Simulation summary

PET-MAD-S 1.6 (machine-learned potential) gives Cd1 Te4 Ti1 Tl2 (space group #121) a lowest zone-center optical phonon frequency (negative if imaginary) of 12.31 cm^-1. DFT-PBE gives CoNiTe2 (space group P-3m1) (+1% uniaxial strain along [0001]) a lowest zone-center optical phonon frequency (negative if imaginary) of 91.44 cm^-1.